cubic AlNiFeTa (space group F-43m)
functional: DFT-r2SCAN
interband part of Im ε(ω) at a photon energy of 3 eV: 19
interband part of Im ε(ω) at a photon energy of 5 eV: 11

monoclinic ZnPt8Pd2 (space group C2/m)
functional: DFT-r2SCAN
interband part of Im ε(ω) at a photon energy of 0.5 eV: 194
interband part of Im ε(ω) at a photon energy of 0.75 eV: 120
interband part of Im ε(ω) at a photon energy of 1 eV: 79
interband part of Im ε(ω) at a photon energy of 1.25 eV: 51
interband part of Im ε(ω) at a photon energy of 1.5 eV: 39
interband part of Im ε(ω) at a photon energy of 2 eV: 24

cubic Cr4AlZnS8 (space group F-43m)
functional: DFT-r2SCAN
interband part of Im ε(ω) at a photon energy of 3 eV: 4.7
interband part of Im ε(ω) at a photon energy of 5 eV: 8.2

monoclinic NiAgTe4 (space group P2/m)
functional: r2SCAN+rVV10
interband part of Im ε(ω) at a photon energy of 3 eV: 9.1
interband part of Im ε(ω) at a photon energy of 5 eV: 4.5

TaCoCuAl (space group F-43m)
functional: DFT-r2SCAN
interband part of Im ε(ω) at a photon energy of 0.5 eV: 38
interband part of Im ε(ω) at a photon energy of 0.75 eV: 23
interband part of Im ε(ω) at a photon energy of 1 eV: 36
interband part of Im ε(ω) at a photon energy of 1.25 eV: 49
interband part of Im ε(ω) at a photon energy of 1.5 eV: 36
interband part of Im ε(ω) at a photon energy of 2 eV: 28

cubic CdCu4Er (space group F-43m)
functional: DFT-r2SCAN
interband part of Im ε(ω) at a photon energy of 0.5 eV: 49
interband part of Im ε(ω) at a photon energy of 0.75 eV: 39
interband part of Im ε(ω) at a photon energy of 1 eV: 21
interband part of Im ε(ω) at a photon energy of 1.25 eV: 29
interband part of Im ε(ω) at a photon energy of 1.5 eV: 26
interband part of Im ε(ω) at a photon energy of 2 eV: 27

orthorhombic Au2CuCa5 (space group Pbam)
functional: DFT-r2SCAN
interband part of Im ε(ω) at a photon energy of 0.5 eV: 67
interband part of Im ε(ω) at a photon energy of 0.75 eV: 36
interband part of Im ε(ω) at a photon energy of 1 eV: 28
interband part of Im ε(ω) at a photon energy of 1.25 eV: 30
interband part of Im ε(ω) at a photon energy of 1.5 eV: 23
interband part of Im ε(ω) at a photon energy of 2 eV: 9.3

orthorhombic PtRh2Mo (space group Ama2)
functional: DFT-r2SCAN
interband part of Im ε(ω) at a photon energy of 3 eV: 32
interband part of Im ε(ω) at a photon energy of 5 eV: 8.5

cubic Ag6MgCa12 (space group Im-3)
functional: DFT-r2SCAN
interband part of Im ε(ω) at a photon energy of 0.5 eV: 101
interband part of Im ε(ω) at a photon energy of 0.75 eV: 52
interband part of Im ε(ω) at a photon energy of 1 eV: 22
interband part of Im ε(ω) at a photon energy of 1.25 eV: 13
interband part of Im ε(ω) at a photon energy of 1.5 eV: 11
interband part of Im ε(ω) at a photon energy of 2 eV: 6.6

orthorhombic In2Ag9Ba3 (space group Immm)
functional: DFT-r2SCAN
interband part of Im ε(ω) at a photon energy of 0.5 eV: 87
interband part of Im ε(ω) at a photon energy of 0.75 eV: 57
interband part of Im ε(ω) at a photon energy of 1 eV: 38
interband part of Im ε(ω) at a photon energy of 1.25 eV: 25
interband part of Im ε(ω) at a photon energy of 1.5 eV: 21
interband part of Im ε(ω) at a photon energy of 2 eV: 13

orthorhombic AgHf2Sc (space group Pmma)
functional: DFT-r2SCAN
interband part of Im ε(ω) at a photon energy of 3 eV: 13
interband part of Im ε(ω) at a photon energy of 5 eV: 5.5

Y4Rh3Ga16 (space group P4/mmm)
functional: DFT-r2SCAN
interband part of Im ε(ω) at a photon energy of 0.5 eV: 36
interband part of Im ε(ω) at a photon energy of 0.75 eV: 28
interband part of Im ε(ω) at a photon energy of 1 eV: 32
interband part of Im ε(ω) at a photon energy of 1.25 eV: 35
interband part of Im ε(ω) at a photon energy of 1.5 eV: 35
interband part of Im ε(ω) at a photon energy of 2 eV: 29

hexagonal GaAuMg (space group P-62m)
functional: DFT-r2SCAN
interband part of Im ε(ω) at a photon energy of 3 eV: 16
interband part of Im ε(ω) at a photon energy of 5 eV: 3.7

monoclinic Zn3Pd2Hf2 (space group C2/m)
functional: DFT-r2SCAN
interband part of Im ε(ω) at a photon energy of 3 eV: 9.8
interband part of Im ε(ω) at a photon energy of 5 eV: 8.9

hexagonal SnAl3Ga2Sr5 (space group P-6m2)
functional: DFT-r2SCAN
interband part of Im ε(ω) at a photon energy of 0.5 eV: 21
interband part of Im ε(ω) at a photon energy of 0.75 eV: 13
interband part of Im ε(ω) at a photon energy of 1 eV: 18
interband part of Im ε(ω) at a photon energy of 1.25 eV: 27
interband part of Im ε(ω) at a photon energy of 1.5 eV: 28
interband part of Im ε(ω) at a photon energy of 2 eV: 21

hexagonal In3Tm5 (space group P63/mcm)
functional: DFT-r2SCAN
interband part of Im ε(ω) at a photon energy of 0.5 eV: 53
interband part of Im ε(ω) at a photon energy of 0.75 eV: 37
interband part of Im ε(ω) at a photon energy of 1 eV: 27
interband part of Im ε(ω) at a photon energy of 1.25 eV: 26
interband part of Im ε(ω) at a photon energy of 1.5 eV: 22
interband part of Im ε(ω) at a photon energy of 2 eV: 19

tetragonal Zn2AuCa5 (space group I4/mcm)
functional: DFT-r2SCAN
interband part of Im ε(ω) at a photon energy of 3 eV: 2.0
interband part of Im ε(ω) at a photon energy of 5 eV: 3.9

monoclinic Sn3Rh2Ca2 (space group C2/m)
functional: DFT-r2SCAN
interband part of Im ε(ω) at a photon energy of 0.5 eV: 45
interband part of Im ε(ω) at a photon energy of 0.75 eV: 26
interband part of Im ε(ω) at a photon energy of 1 eV: 20
interband part of Im ε(ω) at a photon energy of 1.25 eV: 16
interband part of Im ε(ω) at a photon energy of 1.5 eV: 16
interband part of Im ε(ω) at a photon energy of 2 eV: 14

tetragonal PdRhSrSi2 (space group I-4m2)
functional: DFT-r2SCAN
interband part of Im ε(ω) at a photon energy of 3 eV: 8.6
interband part of Im ε(ω) at a photon energy of 5 eV: 4.6

tetragonal InTi2Zr (space group P4/mmm)
functional: DFT-r2SCAN
interband part of Im ε(ω) at a photon energy of 3 eV: 14
interband part of Im ε(ω) at a photon energy of 5 eV: 7.2

rhombohedral Al2PtLi2 (space group R-3m)
functional: DFT-r2SCAN
interband part of Im ε(ω) at a photon energy of 0.5 eV: 15
interband part of Im ε(ω) at a photon energy of 0.75 eV: 9.5
interband part of Im ε(ω) at a photon energy of 1 eV: 14
interband part of Im ε(ω) at a photon energy of 1.25 eV: 17
interband part of Im ε(ω) at a photon energy of 1.5 eV: 11
interband part of Im ε(ω) at a photon energy of 2 eV: 6.8

cubic InMg2Ca (space group F-43m)
functional: DFT-r2SCAN
interband part of Im ε(ω) at a photon energy of 3 eV: 10
interband part of Im ε(ω) at a photon energy of 5 eV: 2.0

orthorhombic PtKGe2 (space group Cmcm)
functional: DFT-r2SCAN
interband part of Im ε(ω) at a photon energy of 3 eV: 5.8
interband part of Im ε(ω) at a photon energy of 5 eV: 5.5

Mg3Sn4 (space group R-3m)
functional: DFT-r2SCAN
interband part of Im ε(ω) at a photon energy of 3 eV: 10
interband part of Im ε(ω) at a photon energy of 5 eV: 2.8

AgCu2SiS4 (space group I-42m)
functional: DFT-r2SCAN
interband part of Im ε(ω) at a photon energy of 0.5 eV: 19
interband part of Im ε(ω) at a photon energy of 0.75 eV: 9.5
interband part of Im ε(ω) at a photon energy of 1 eV: 4.7
interband part of Im ε(ω) at a photon energy of 1.25 eV: 2.0
interband part of Im ε(ω) at a photon energy of 1.5 eV: 1.4
interband part of Im ε(ω) at a photon energy of 2 eV: 0.54

tetragonal Pu2HgO2 (space group I4/mmm)
functional: DFT-r2SCAN
interband part of Im ε(ω) at a photon energy of 0.5 eV: 36
interband part of Im ε(ω) at a photon energy of 0.75 eV: 28
interband part of Im ε(ω) at a photon energy of 1 eV: 23
interband part of Im ε(ω) at a photon energy of 1.25 eV: 20
interband part of Im ε(ω) at a photon energy of 1.5 eV: 14
interband part of Im ε(ω) at a photon energy of 2 eV: 6.8

orthorhombic Pt2Mg5 (space group Ibam)
functional: DFT-r2SCAN
interband part of Im ε(ω) at a photon energy of 0.5 eV: 76
interband part of Im ε(ω) at a photon energy of 0.75 eV: 35
interband part of Im ε(ω) at a photon energy of 1 eV: 27
interband part of Im ε(ω) at a photon energy of 1.25 eV: 20
interband part of Im ε(ω) at a photon energy of 1.5 eV: 22
interband part of Im ε(ω) at a photon energy of 2 eV: 11

tetragonal Au3Cu4Ge (space group P4/mmm)
functional: DFT-r2SCAN
interband part of Im ε(ω) at a photon energy of 0.5 eV: 131
interband part of Im ε(ω) at a photon energy of 0.75 eV: 82
interband part of Im ε(ω) at a photon energy of 1 eV: 41
interband part of Im ε(ω) at a photon energy of 1.25 eV: 21
interband part of Im ε(ω) at a photon energy of 1.5 eV: 13
interband part of Im ε(ω) at a photon energy of 2 eV: 9.7

orthorhombic GaMgCa3 (space group Cmcm)
functional: DFT-r2SCAN
interband part of Im ε(ω) at a photon energy of 3 eV: 6.7
interband part of Im ε(ω) at a photon energy of 5 eV: 2.3

hexagonal SnAl5CaBa4 (space group P-6m2)
functional: DFT-r2SCAN
interband part of Im ε(ω) at a photon energy of 0.5 eV: 13
interband part of Im ε(ω) at a photon energy of 0.75 eV: 13
interband part of Im ε(ω) at a photon energy of 1 eV: 34
interband part of Im ε(ω) at a photon energy of 1.25 eV: 26
interband part of Im ε(ω) at a photon energy of 1.5 eV: 27
interband part of Im ε(ω) at a photon energy of 2 eV: 20

monoclinic Sc3Y2S7 (space group C2/m)
functional: DFT-r2SCAN
interband part of Im ε(ω) at a photon energy of 0.5 eV: 1.8
interband part of Im ε(ω) at a photon energy of 0.75 eV: 2.5
interband part of Im ε(ω) at a photon energy of 1 eV: 4.4
interband part of Im ε(ω) at a photon energy of 1.25 eV: 4.5
interband part of Im ε(ω) at a photon energy of 1.5 eV: 3.1
interband part of Im ε(ω) at a photon energy of 2 eV: 0.56

orthorhombic Sn2Au3Ge (space group Cmc21)
functional: DFT-r2SCAN
interband part of Im ε(ω) at a photon energy of 3 eV: 10
interband part of Im ε(ω) at a photon energy of 5 eV: 4.8